First-principles data

PBEsol run on Ti2Mo2CN(100) surface [#44], 6.3-Å-thick slab finished: mean distance to the nearest neighbour = 2.014 Å, distance between the film's outermost nuclei = 4.507 Å, shortest distance between two atoms = 1.949 Å
PBEsol run on Mg3Sn(0001) surface [#194], 7.8-Å-thick slab finished: mean distance to the nearest neighbour = 3.127 Å, distance between the film's outermost nuclei = 5.231 Å, shortest distance between two atoms = 3.124 Å
PBE run on Cu2Al3(0001) surface [#164], 20.2-Å-thick slab finished: mean distance to the nearest neighbour = 2.497 Å, distance between the film's outermost nuclei = 18.80 Å, shortest distance between two atoms = 2.439 Å
LDA run on SnSi2CGe2(100) surface [#44], 5.6-Å-thick slab finished: mean distance to the nearest neighbour = 2.079 Å, distance between the film's outermost nuclei = 4.559 Å, shortest distance between two atoms = 1.767 Å